Computed values

We ran PBE0 on dimorphite (As₄S₃) (0.5 GPa) and found that its calculated direct gap Eg,dir is 3.458 eV.